Computed values

- InGaZnO4 in the amorphous phase, In atom (bonded to 5 O; 3.35 Å from the defect) at an O vacancy holding one H (charge +1; as H on metal; the missing O was bonded to 1 Ga and 3 Zn; nearest metals Zn at 1.8 Å, Zn at 1.9 Å, Zn at 2.6 Å, Ga at 3.0 Å and In at 3.4 Å): LAK on r2SCAN geometries (remark: such values missed their lab check, which had only other elements; a learned potential made the glass; the sign means little, as η is near 1) quadrupole coupling constant C_Q of ¹¹⁵In -93 MHz